DFT results

| compound | case | method | remark | result |
|---|---|---|---|---|
| transition state of the gas-phase protolysis Hf(N(CH3)2)4 + CH3OH → Hf(N(CH3)2)3(CH3O) + HN(CH3)2 | on the singlet potential energy surface | ωB97X-D3(BJ) | - | Hf-N distance (breaking bond) 2.21 Å; Hf-N Mayer bond order (breaking bond) 0.69; H-O distance (breaking bond) 1.07 Å; H-O Mayer bond order (breaking bond) 0.67; Hf-O distance (forming bond) 2.31 Å; Hf-O Mayer bond order (forming bond) 0.41 |
| OH-functionalized amorphous SiO<sub>2</sub> at 4.1 OH/nm² | etch step (*O)2SiF2 + Cl2(g) → (*O)SiClF2 + *OCl (Cl2 breaking the Si-O back bond; once the site has reacted with 1 HF), fourfold-coordinated Si, initially 1.57/1.58 Å from its F neighbors and 1.60/1.61 Å from its O neighbors, 1.60 Å bond dissociates, 1.45 nm² simulation cell | r2SCAN+rVV10 | one patch of a glass that a learned potential made; one site of one small amorphous model; the surface is metastable, as it has a lower form | zero-point correction to the activation barrier (from the adsorbed state) -0.03 eV; zero-point correction to the transition-state energy (relative to the separated reactants) -0.01 eV; zero-point correction to the adsorption energy before reaction 0.02 eV; zero-point correction to the reaction energy (from the separated reactants to the product) 0.00 eV |